Ge7C (Cm) by DFT-PBEsol => electronic density of states near the Fermi level (within about 0.2 eV) 0.144 states/eV per atom
Ta2NbN3 (Amm2) by r2SCAN+rVV10+SOC (remark: doubtful) => electronic density of states near the Fermi level (within about 0.2 eV) 0.026 states/eV per atom
In (indium metal) (P6_3/mmc), started as P63/mmc by PW91 (remark: doubtful) => electronic density of states near the Fermi level (within about 0.2 eV) 0.456 states/eV per atom, Fermi velocity averaged over the Fermi surface 10.30 10⁵ m/s
Co3Ni4Cu3 (P3m1), -2% biaxial strain in the (0001) plane by DFT-r2SCAN => electronic density of states near the Fermi level (within about 0.2 eV) 0.709 states/eV per atom, spin polarization ratio near the Fermi energy -58.10 %, largest local magnetic moment (spin contribution) 1.995 μB
MnFe3Pd2Pt2 (P4mm), -3.6% uniaxial strain along [001], other dimensions held by DFT-PBE (remark: doubtful: the average over energy may be far from the value at the Fermi level itself, and can even change the other way) => electronic density of states near the Fermi level (within about 0.2 eV) 0.701 states/eV per atom
AuNi2Sn (Fm-3m) by LDA (VWN) => electronic density of states near the Fermi level (within about 0.2 eV) 0.520 states/eV per atom, Fermi velocity averaged over the Fermi surface 6.723 10⁵ m/s
SrCd2Ag (P4/mmm) by r2SCAN+D3(BJ) (remark: doubtful) => electronic density of states near the Fermi level (within about 0.2 eV) 0.438 states/eV per atom
InVS2Se2 (P3m1), on the lattice of BiVS2Se2 by r2SCAN+rVV10 => electronic density of states near the Fermi level (within about 0.2 eV) 0.399 states/eV per atom, spin polarization ratio near the Fermi energy 23.44 %, largest local magnetic moment (spin contribution) 1.044 μB
simple cubic arsenic by DFT-PBEsol => electronic density of states near the Fermi level (within about 0.2 eV) 0.421 states/eV per atom
Ba6PtSnO2 (P4/mmm) by SCAN => electronic density of states near the Fermi level (within about 0.2 eV) 0.504 states/eV per atom
Pd2AgAu (Fm-3m) by DFT (LDA) (remark: doubtful) => electronic density of states near the Fermi level (within about 0.2 eV) 0.559 states/eV per atom, Fermi velocity averaged over the Fermi surface 3.569 10⁵ m/s
RuCoNiSi6 (Imm2), at 8 GPa by MS2 => electronic density of states near the Fermi level (within about 0.2 eV) 0.300 states/eV per atom
CoTa2 (Fm-3m) by RPBE => electronic density of states near the Fermi level (within about 0.2 eV) 1.120 states/eV per atom, Fermi velocity averaged over the Fermi surface 3.340 10⁵ m/s, spin polarization ratio near the Fermi energy 22.25 %, largest local magnetic moment (spin contribution) 0.593 μB
LuS (lutetium monosulfide) (F-43m) by DFT-r2SCAN => electronic density of states near the Fermi level (within about 0.2 eV) 0.445 states/eV per atom, Fermi velocity averaged over the Fermi surface 6.411 10⁵ m/s, total energy with respect to the NaCl-type structure 381.3 meV atom⁻¹
HfZr (P-6m2) by DFT-PBE => electronic density of states near the Fermi level (within about 0.2 eV) 0.910 states/eV per atom, Fermi velocity averaged over the Fermi surface 3.101 10⁵ m/s
V3C2F (P-4m2), +2.4% biaxial strain in the (001) plane by PBE+U => electronic density of states near the Fermi level (within about 0.2 eV) 0.286 states/eV per atom, spin polarization ratio near the Fermi energy 89.08 %, largest local magnetic moment (spin contribution) 1.962 μB
ZrTaSiN (R3m) by DFT (LDA) => electronic density of states near the Fermi level (within about 0.2 eV) 0.422 states/eV per atom, Fermi velocity averaged over the Fermi surface 4.357 10⁵ m/s
InBP2 (P3m1) by DFT-PBEsol => electronic density of states near the Fermi level (within about 0.2 eV) 0.141 states/eV per atom
PtNi2Al3 (Fmm2), +2.4% uniaxial strain along [100] by DFT-r2SCAN => electronic density of states near the Fermi level (within about 0.2 eV) 0.369 states/eV per atom, strain energy per atom 4.907 meV atom⁻¹, longitudinal stress in uniaxial tension (+) or compression (−) 4.869 GPa
Au5Bi (R32) by PBE+D3(BJ) => electronic density of states near the Fermi level (within about 0.2 eV) 0.251 states/eV per atom
Mn2Fe2CoNi3 (P4mm), at 10 GPa by DFT-PBEsol (remark: doubtful) => electronic density of states near the Fermi level (within about 0.2 eV) 1.192 states/eV per atom, spin polarization ratio near the Fermi energy 11.34 %
MgZrH6 (R-3m) by DFT-PBE (remark: doubtful) => electronic density of states near the Fermi level (within about 0.2 eV) 0.039 states/eV per atom
HfAlB4 (Pmmm) by r2SCAN+rVV10 => electronic density of states near the Fermi level (within about 0.2 eV) 0.133 states/eV per atom
Sn2NCl (R-3m) by DFT (LDA) => electronic density of states near the Fermi level (within about 0.2 eV) 0.231 states/eV per atom, Fermi velocity averaged over the Fermi surface 6.216 10⁵ m/s, shear modulus (VRH average) 20.74 GPa, isotropic Young's modulus in the Voigt–Reuss–Hill (VRH) scheme 56.42 GPa, second-order elastic constant C11 85.86 GPa, second-order elastic constant C12 36.82 GPa